Crystal & Case & Functional & Remark & Segregation energy of barium relative to its mid-film position, negative means favorable [eV per Ba] \\
\hline
free-standing (101) slab of tetragonal (P42/nmc) Hf$_{0.5}$Zr$_{0.5}$O$_2$ with 6 cation layers & hkl in the 3.6 × 3.6 × 5.2 Å setting, alternating-plane Hf/Zr ordering, unpassivated, 1 Ba-substituted Hf sites and 1 O vacancy per 45 Å² cell, dopants in the second cation layer & LDA on r2SCAN+rVV10 geometries & the same calculation in r2SCAN+rVV10 missed its lab check; the doped film is only metastable; includes the doped film's leaving its phase with the dopants in the middle & -0.475 \\
a free-standing (001) film of 6 cation layers cut from polar orthorhombic (Pca21) ZrO2 & polar axis c, 1×2 cell, with 2 × (OH⁻ added on the positive face and H⁺ added on the negative face), doped with 1 Ba for Zr and 1 O vacancy per 53 Å² cell, dopants in the outermost cation layer at the polarization's negative face & one-shot HSE06 on r2SCAN+rVV10 orbitals and geometries & the same calculation in r2SCAN+rVV10 missed its lab check; includes a lasting rearrangement of the host & -2.363 \\